First-principles data

Task: estimate the r²SCAN+D3(BJ) result for 1T''-VTe₂.
Answer: shortest V nearest-neighbour distance 2.541 Å and maximum first-shell bond length around vanadium 2.784 Å

Task: estimate the r²SCAN+D3(BJ) result for PtV₂S₆ in C2/m.
Answer: shortest V nearest-neighbour distance 2.356 Å and maximum first-shell bond length around vanadium 2.476 Å